{"formula": "CaAg", "sg": "Cmcm", "case": "lattice fixed to that of YAg", "xc": "HSE06", "remark": "without LO-TO splitting", "top zone-centre optical mode [cm⁻¹]": 201}